{"compound": "rhombohedral GaLaO3", "system": "+5.4% [0001]/[1-100] shear strain", "method": "DFT-PBEsol", "directionally averaged hole effective mass (harmonic mean) [m0]": 1.254, "ΔE vs. the undeformed cell [meV atom⁻¹]": 7.958, "shearing stress [GPa]": 4.180}
{"compound": "tetragonal CuPd7", "space_group": "I4/mmm", "system": "same cell size and shape as Ag7Cu", "method": "DFT-r2SCAN", "density of states N(E) averaged over approximately E_F ± 0.2 eV [states/eV per atom]": 1.738, "Hill-averaged shear modulus G_H [GPa]": 24.94, "VRH Young's modulus [GPa]": 67.75, "elastic modulus C11 [GPa]": 99.79, "elastic modulus C12 [GPa]": 65.12, "elastic modulus C13 [GPa]": 71.47}
{"compound": "orthorhombic MgHg3CdSe5", "space_group": "Imm2", "system": "at 1.5 GPa", "method": "DFT-HSE06", "computed E_g [eV]": 0.84}
{"compound": "B2 GaCo", "system": "at 10 GPa", "method": "r2SCAN+SOC", "density of states N(E) averaged over approximately E_F ± 0.2 eV [states/eV per atom]": 0.569, "⟨v_F⟩ [10⁵ m/s]": 2.797}
{"compound": "tetragonal Ag3Ni2", "space_group": "I4/mmm", "method": "MVS", "density of states N(E) averaged over approximately E_F ± 0.2 eV [states/eV per atom]": 0.799, "electron spin polarization in an energy window around E_F [%]": -67.18, "largest atomic spin magnetic moment [μ_B]": 0.679}
{"compound": "WNb2Mo4", "space_group": "R3m", "method": "DFT-HSE06", "volume per atom [A^3/atom]": 16.6}
{"compound": "CsErS2", "space_group": "R-3m", "method": "DFT-PBEsol", "volume per atom [A^3/atom]": 27.7}
{"compound": "hexagonal CuCo3", "space_group": "P-6m2", "system": "(0001) in-plane biaxial strain of +0.8%", "method": "PET-OMat-S (machine-learned potential)", "ΔE vs. the undeformed cell [meV atom⁻¹]": 1.613, "average in-plane normal stress (+ tensile, − compressive) [GPa]": 2.833}
{"compound": "trigonal Zn2Rh3Sb", "space_group": "P-3m1", "system": "-0.8% axial strain in the [11-20] direction", "method": "DFT-r2SCAN", "computed E_g [eV]": 0.00}
{"compound": "trigonal Ti3S3Se2Te", "space_group": "P3m1", "method": "HSE03", "computed E_g [eV]": 0.00}
{"compound": "trigonal Ni5Pt2Fe3", "space_group": "P3m1", "method": "DFT-r2SCAN", "total magnetic moment per atom [Bohr magnetons per atom]": 1.26}
{"compound": "hexagonal In2RhHf6", "space_group": "P-62m", "method": "SevenNet-0 (machine-learned potential)", "bulk modulus B_0 [GPa]": 102}